First-principles data

Task: estimate the PET-OMAD-S (machine-learned potential) result for GaCu$_{6}$Ge [Pmm2].
Answer: energy of mixing from Cu3Ge and Cu3Ga in the Pmmn structure -2.376 meV/atom